Simulation summary

1. orthorhombic ordered MgSn$_{0.5}$Ge$_{0.5}$N$_{2}$(110) surface in Pmn2$_{1}$, no. 31, top layer SnN, then Mg, from the bulk band edges: HSE06 IP 5.38 eV
2. wurtzite GaN in P63mc, Be on Ga's site next to a vacancy of Ga: HSE06 (remark: Be_Ga–v_Ga(+2) can rearrange into a lower defect; the host may rearrange around Be_Ga–v_Ga(+2); Be_Ga–v_Ga(+1) can rearrange into a lower defect; the host may rearrange around Be_Ga–v_Ga(+1); Be_Ga–v_Ga can rearrange into a lower defect) E(2+/+) - E$_{VBM}$ 0.56 eV, E$_{CBM}$ - E(2+/+) 2.64 eV
3. Hf7ZrO16 in I-4m2, (112) surface, ending in half a plane of O over half a plane of Hf, half a plane of O and 4 O, from the bulk band edges: r²SCAN IP 6.80 eV
4. monoclinic Sr$_{2}$P$_{2}$S$_{6}$ in P2$_{1}$/c, no. 14, $\mathrm{N_{S}}$, crystallographic site 4e, x/a = 0.09, y/b = 0.2, z/c = 0.94: r2SCAN with HSE06 band edges unpaired-electron count n$_{unp}$ at a net charge of +1 0.00, unpaired-electron count n$_{unp}$ at a net charge of 0 1, unpaired-electron count n$_{unp}$ at a net charge of -1 0.00